Simulation summary

CoAgAl in I4mm by revPBE => DOS near EF (about ±0.2 eV) 0.515 states/eV per atom, average electron speed at the Fermi level 4.095 10⁵ m/s
Ti3MoN2 in Imm2, +1.5% uniaxial strain along [010] by DFT (PBEsol) => DOS near EF (about ±0.2 eV) 0.721 states/eV per atom, E_strain 2.502 meV per atom, σ_uniaxial (tensile > 0) 4.166 GPa
CuC2N2Se2 in P-1 by PBE+D3(BJ) => DOS near EF (about ±0.2 eV) 0.281 states/eV per atom, maximum local spin moment 0.376 Bohr magnetons
LuIr3B2 in P6/mmm by r2SCAN meta-GGA (remark: doubtful) => DOS near EF (about ±0.2 eV) 0.298 states/eV per atom
TaRuCN in P4/mmm, on the lattice of TaNbCN by DFT-LDA => DOS near EF (about ±0.2 eV) 0.705 states/eV per atom, average electron speed at the Fermi level 3.707 10⁵ m/s
Ag3Cu3SnSb in Pmm2 by DFT (PBE) => DOS near EF (about ±0.2 eV) 0.208 states/eV per atom
TiNiGe in P4/nmm by TPSS => DOS near EF (about ±0.2 eV) 0.495 states/eV per atom
AuCu3Sn4 in P2/m by DFT (PBEsol) => DOS near EF (about ±0.2 eV) 0.320 states/eV per atom
GaBNSb in R3m by vdW-DF-C09 => DOS near EF (about ±0.2 eV) 0.119 states/eV per atom
LiInSe2 in P4/mmm by r2SCAN meta-GGA => DOS near EF (about ±0.2 eV) 0.398 states/eV per atom, average electron speed at the Fermi level 2.872 10⁵ m/s, ΔE (vs. Pna21 phase) 190.4 meV per atom
Pd2NiSi6 in P-3m1 by LAK => DOS near EF (about ±0.2 eV) 0.308 states/eV per atom
HfNbS4, sheet by DFT (PBEsol) => DOS near EF (about ±0.2 eV) 0.365 states/eV per atom